Computed values

| crystal | symmetry | system | method | remark | highest zone-center phonon [cm-1] |
|---|---|---|---|---|---|
| Mo2GeSi3 | Cm | - | MACE-MPA-0 (machine-learned potential) | without LO-TO splitting | 376 |
| Ti5S2Se6Te2 | P3m1 | -1% biaxial strain in the (0001) plane | r²SCAN+rVV10 | without LO-TO splitting | 371 |
| SrLaO4 | Cm | - | PBEsol | without LO-TO splitting | 1022 |
| AuGeAs2 | C2/m | - | PBEsol | without LO-TO splitting | 226 |